{"compound": "rhombohedral Ca3Cd2O5", "space_group": "R-3m, rhombohedral", "method": "HSE06", "theoretical bandgap energy [eV]": 3.71}